Computed values

the gas-phase dissociative ionization e⁻ + NCO → CN + O⁺ + 2 e⁻, parent molecule: the neutral radical of the isocyanato ligand by CCSD(T)//ωB97X-D3(BJ) (remark: not checked against measurements) -> thermochemical threshold at 0 K 19.19 eV
amorphous InGaZnO4 of low density (5.53 g/cm³), In atom (neighbours O at 2.11, 2.16, 2.18, 2.20, 2.26 and 2.31 Å; nearest metal Ga at 3.18 Å), defect-free, quenched sample 3 by r2SCAN ΔSCF (remark: not checked against measurements; a learned potential made the glass) -> ΔBE(In 3d) relative to the In mean in the defect-free film 0.05 eV
isolated slab with 8 metal-atom layers built from bulk ferroelectric Pca21 Hf0.5Zr0.5O2 in the (111) orientation, polar axis c, Hf and Zr in alternate planes, with 4 H2O taken up on each face and 1 × (H⁺ taken off on the positive face and H⁺ added on the negative face) per 45 Å² cell by r2SCAN on r2SCAN+rVV10 geometries (remark: not checked against measurements; some molecules are loosely bound and turn easily; sensitive to the arrangement of H) -> vacuum level difference between the polar faces (positive minus negative) 1.26 eV
W(110) (clean surface), trichloro(cyclopentadienyl)hafnium adsorbed on a full inhibitor layer of butanethiol (bound by BuSH → C4H9* + S* + ½ H2; 2.7 per nm²), 1.48 nm² cell, gas at 10 Pa by transition-state theory on r2SCAN+rVV10 (remark: not checked against measurements; with estimated vibrations) -> log10 of the equilibrium fractional coverage of the molecular (non-dissociated) precursor state at 250 °C, ignoring its reactions -7.3
bare (10-10)-oriented GaN substrate, etch step (*Cl)2(*N)GaCl → the surface without it + GaCl3(g) (GaCl3 leaving; once the site has reacted with 3 Cl2), 0.99 nm² cell by r2SCAN+rVV10 -> outward surface dipole change per cell from before to after the step, with any gas-phase product removed 0.34 e Å
V/N co-substituted tetragonal Hf0.5Zr0.5O2 of space group P42/nmc, with V on 6.25% of cation sites and N on 3.12% of anion sites, stress-free, one quasi-random Hf15Zr15V2O62N2 cell by DFT-PBEsol (remark: not checked against measurements) -> shortest edge length of the pseudo-cubic unit cell 5.050 Å, median of the three pseudocubic lattice parameters 5.058 Å, longest pseudocubic lattice parameter 5.191 Å
InMe3 adsorbed on dried amorphous SiO2, with strained, exposed Si and 1.4 free OH per nm², coverage 0.69 per nm², reacted: split into InC2H6 (on O) and CH3 (on Si), 1 In-C bond opened by HSE06-D3//r2SCAN+rVV10 (remark: the same calculation in r2SCAN+rVV10 missed its lab check; one small patch, and a learned potential made the glass; the surface is metastable, as it has a lower form; other products may be lower) -> reactive adsorption energy relative to the gas-phase molecule (negative = exothermic) -3.26 eV
bare a-Al2O3, surface Al atom (bonded to 3 O, and to Cl of the adsorbate; 0.2 Å below the adsorbate-free surface's top heavy atom) beside reacted TiCl4 (split into Cl3Ti (on Al and O) and Cl (on Al)), coverage 0.90 per nm² by HSE06 ΔSCF on r2SCAN+rVV10 geometries (remark: its lab check passed, but had no case like this; one small patch, and a learned potential made the glass; its calibration, in a metal, may not carry over; other products may be lower) -> E_B(Al 2p3/2) (adsorbate-free surface E_vac = 0, calibrated to one experimental line) 80.44 eV
gaseous ZrCp(NMe2)3, name: (cyclopentadienyl)tris(dimethylamido)zirconium by ωB97M-V without VV10//ωB97X-D3(BJ) -> μ_tot 0.26 D
the 180° domain wall on (11-20) in wurtzite ZnO, the armchair inversion boundary, at -1% biaxial strain across the polar axis by HSE06 on r2SCAN+rVV10 geometries (remark: not checked against measurements; small changes of the gap are unreliable) -> computed electronic band gap (of a single domain, on the supercell's k-mesh) 2.5 eV, computed electronic band gap (with the walls, on the supercell's k-mesh) 2.5 eV, E_VBM − E_VBM(single domain) 0.03 eV, CBM shift with respect to the single domain 0.04 eV
TiO2(001) (anatase, hydroxylated, terminal OH at 4.7 nm⁻²), C atom (in C2H5Zn; bonded to 2 H, C and Zn) of the adsorbed product of the step O-H* + ZnEt2 → O-ZnEt* + C2H6, coverage 0.78 per nm² by r2SCAN on r2SCAN+rVV10 geometries (remark: the real surface's full reconstruction is left out; the product may have lower forms) -> net Bader charge of the carbon atom in the ground state -0.28 e, C Bader charge (core-hole state, incl. hole charge) -1.12 e, gain in QTAIM electron population of the adsorbate due to the core hole (exaggerates the charge transfer) 0.16
amorphous InGaZnO_x (In/Ga/Zn molar ratio 1/1/2), O atom (bonded to 1 In and 2 Zn; 1.70 Å from the defect) at interstitial H (charge +1; as a hydroxyl; nearest metals Zn at 2.2 Å, Zn at 2.5 Å, In at 2.6 Å, In at 2.8 Å and In at 2.8 Å) by HSE06 on r2SCAN geometries (remark: such values missed their lab check; a learned potential made the glass) -> C_Q(¹⁷O) 3.62 MHz
Cl-covered Si(001)-2×1, band of the Ge-Cl stretch of Cl bonded to Ge (one mode per cell) at the reacting site before the step H(g) + Cl* → HCl(g) (at a surface Ge atom next to Si), 2.4 nm² cell by rev-vdW-DF2 (remark: not checked against measurements) -> infrared band strength per cell for out-of-plane polarisation 7.6 km/mol
hydroxylated (0001) slab of hexagonal La2O3 (OH coverage: 10.0 nm⁻²), Hf atom (in C6H16HfN2; bonded to 2 N, and to 3 O of the surface) of the adsorbed product of the step O-H* + O-Hf(NEtMe)3* → (O)2Hf(NEtMe)2* + HNEtMe (earlier: Hf(NEtMe)4 binds at O-H and loses NEtMe as HNEtMe), coverage 0.83 per nm² by PBEsol ΔSCF on r2SCAN+rVV10 geometries (remark: not checked against measurements; one of several forms of this termination; the surface is metastable, as it has a lower form; the product may have lower forms; a little less sure, as it converged slowly; less sure for a transition metal in a compound) -> Hf 4f7/2 core-level shift with respect to Hf bound to 4 N in gas-phase TEMAH -1.66 eV
EtSH adsorbed on amorphous HfO2 with 6.7 F per nm², coverage 0.84 per nm², intact by r2SCAN+rVV10 (remark: one small patch, and a learned potential made the glass; the surface is metastable, as it has a lower form) -> shortest bond from adsorbate S to surface Hf 2.77 Å, largest change in S–C bond distance upon adsorption 0.014 Å
the reaction Al(N(CH3)2)F2* → AlF2* + N(CH3)2* on Al/Rh-terminated RhAl(110) by RPBE//rev-vdW-DF2 (remark: this method puts whole depositions too far uphill) -> reaction energy for separately adsorbed reactants and products 0.46 eV
interstitial Li inside the layer in free-standing monolayer 2H-MoSe2 by DFT-HSE06 -> q at E_F = E_VBM + E_g/2 0.00 e, highest thermodynamically stable charge state 0.00 e, smallest stable q (signed) -1 e
reaction between an adsorbed hydrogen atom and adsorbed Ta(CH3CH(CH2)CH3)(CH3)3Cl yielding surface-bound Ta(CH3)3Cl and CH3CH(CH3)CH3 on the aluminum-terminated Al3Ta(110) surface by harmonic transition-state theory on r2SCAN+rVV10//rev-vdW-DF2 (remark: the same calculation in rev-vdW-DF2 missed its lab check on barriers; a lower minimum lies just before the saddle) -> log10 of the forward rate constant in s⁻¹ at 200 °C, per site at unit coverages 6.1, log10 of the forward rate constant in s⁻¹ at 300 °C, per site at unit coverages 7.4, log10 of the forward rate constant in s⁻¹ at 400 °C, per site at unit coverages 8.2
Hf0.5Zr0.5O2 in the polar orthorhombic Pca2_1 structure with La replacing 6.25% and Si replacing 3.12% of the cations, charge-balanced by vacancies on 1.56% of the O sites, stress-free, one quasi-random Zr15Hf14La2SiO63 cell, single domain, axis 1 the long one and 3 along the polarization as counted from fluorite by r2SCAN+rVV10 -> e33^clamped-ion 0.53 C/m², internal-strain part of the piezoelectric stress constant e33 -1.63 C/m², unrelaxed-ion elastic constant C33 420 GPa
cubic indium antimonide (space group F-43m), Y substituting for In at an intrinsic stacking fault (ISF) on (111), charge 0 by HSE06 on r2SCAN geometries (VASP) (remark: not checked against measurements) -> segregation energy at the site closest to the fault plane (negative = bound) -0.099 eV
2H-molybdenum disulphide (space group P63/mmc), Li on the Mo site by r2SCAN+rVV10 with HSE06 band edges (remark: a lower state may be missing) -> double acceptor level (2−/−) above E_v 0.95 eV, double acceptor level (2−/−) below E_c 0.53 eV
β-Si3N4(0001) with 6.0 NH2/nm² and 6.0 NH/nm², band of the N-H stretch of hydrogen-bonded NH bonded to two Si (the higher in wavenumber of 2 such; one mode per cell) at the reacting site after the step N-H* + SiH2I2 → N-SiH2I* + HI, 1.5 nm² cell by DFT-PBEsol (remark: such values missed their lab check in r2SCAN+rVV10; the product may have lower forms) -> harmonic vibrational wavenumber ν̃ 3073 cm⁻¹
single F adatom on the Cu(111) surface by DFT-PBEsol (remark: the same calculation in r2SCAN+rVV10 missed its lab check on barriers) -> minimum activation energy for surface diffusion by hopping 0.099 eV
reaction Sc(Cp)* → Sc(cyclo[CCHCHCHCH])* + H* on Al/Sc-terminated Al3Sc(111) by harmonic transition-state theory on r2SCAN+rVV10//rev-vdW-DF2 (remark: the same calculation in rev-vdW-DF2 missed its lab check on barriers) -> log10 k_f(200 °C) in s⁻¹ 1.0, log10 k_f(300 °C) in s⁻¹ 3.0, log10 k_f(400 °C) in s⁻¹ 4.5, log10 of the backward rate constant in site⁻¹ s⁻¹ at 300 °C and unit coverages 4.0
aluminum, interstitial B (B_i) diffusion, path: the lowest for long-range travel by DFT-r2SCAN (remark: the same calculation in PBEsol missed its lab check) -> volume of migration, defined as +∂E_m/∂p 4.4 Å3, strain derivative of the migration barrier for biaxial strain in the (111) plane (tensile positive), minimum over orientations -105 meV/%, maximum ∂E_m/∂ε_biax over orientations, (111) plane, tensile strain positive 45 meV/%, lowest (signed) strain coefficient of the migration energy among orientations, under uniaxial tension along [100] -47 meV/%, (∂E_m/∂ε)_max over orientations, uniaxial stress along [100], tension positive 68 meV/%
TiN (space group Fm-3m), Mn migration by the vacancy mechanism, on N's site, paired with a vacancy of N by DFT-r2SCAN (remark: this method missed its lab check) -> activation energy for diffusion with a frozen-in vacancy concentration 2.31 eV
gaseous Si(SiH3)Cl3, name: trichloro(silyl)silane by PBE0-D3(BJ)//ωB97X-D3(BJ) (remark: not checked against measurements) -> adiabatic electron affinity EA_ad 0.70 eV, vertical detachment energy of the anion 2.82 eV
bare MgO(100), reaction Mg* + TiF4(g) → [1 Ti in Mg's place, with 2 F adsorbed]* + MgF2(g) at a top Mg atom (originally bonded to 5 O), 1.41 nm² cell by HSE06-D3(BJ)//r2SCAN+rVV10 (remark: not checked against measurements) -> ΔE of the conversion reaction 0.92 eV
anatase TiO2:Bi,F (1 Bi replacing Ti, 1 F replacing O, 8-formula-unit cell), lowest arrangement found, stress-free, space group P1, the ideal anatase cell's axes a ≤ b, single domain at 0 K and fixed strain by DFT-PBEsol (remark: the same calculation in r2SCAN+rVV10 missed its lab check; functionals give different space groups; seems to include a switch that may be irreversible; the cell is polar, so this may be a frozen ferroelectric's response) -> effective k value along b over ±1 MV/cm 127, ΔP_b at 1 MV/cm (stiffer polarity) 7.57 μC/cm2, b-axis energy storage density (ESD) at 1 MV/cm in the stiffer sense 3.43 J/cm³, induced polarisation along the b axis at 1 MV/cm (softer polarity) 14.81 μC/cm2, stored energy density at 1 MV/cm along the b axis for the softer field polarity 3.79 J/cm³
the reaction Ni(C2H5)Cl* + H* → NiCl* + C2H6* on Al/Ni-terminated NiAl(110) by harmonic transition-state theory on RPBE//rev-vdW-DF2 (remark: the saddle is only one stage's, and another may be higher; DFT didn't follow the whole path) -> log10 of the forward rate constant in s⁻¹ at 200 °C, per site at unit coverages 9.6, log10 of the forward rate constant in s⁻¹ at 300 °C, per site at unit coverages 10.3, log10 of the forward rate constant in s⁻¹ at 400 °C, per site at unit coverages 10.7, log10 of the backward rate constant in site⁻¹ s⁻¹ at 300 °C and unit coverages 4.7
SiN:H (amorphous, H content 20 at.%, model Si44N62H26), reaction Si-H + H2O → Si-OH + H2 of one molecule with one Si-H bond, at one 1.49 Å bond picked for a low transition state, with the attacked Si bonded to 1 H and 3 N, and the leaving H to 1 Si by rev-vdW-DF2 on r2SCAN+rVV10 geometries (remark: the same calculation in r2SCAN+rVV10 missed its lab check on reaction energies; the glass is a bond-switching model) -> ΔE_r (free gas + empty glass → reacted glass + free gaseous byproduct, < 0 if favorable) -1.30 eV
gas-phase ligand exchange Ir(acac)(CO)2 + AlI3 → IrI(CO)2 + Al(acac)I2, acac: acetylacetonate by transition-state theory with Eckart tunneling on ωB97M-V//ωB97X-D3(BJ) (remark: not checked against measurements; in ωB97M-V at 300 °C it's limited by collisions, so only an upper bound; one step's saddle wasn't found in DFT; overstated, as the saddle lies below the reactants) -> log10 of the high-pressure-limit rate constant (cm³ molecule⁻¹ s⁻¹) at 100 °C -9.8, log10 of the high-pressure-limit rate constant (cm³ molecule⁻¹ s⁻¹) at 200 °C -9.7, log10 of the high-pressure-limit rate constant (cm³ molecule⁻¹ s⁻¹) at 300 °C -9.7, log10 of the high-pressure-limit rate constant (cm³ molecule⁻¹ s⁻¹) at 400 °C -9.8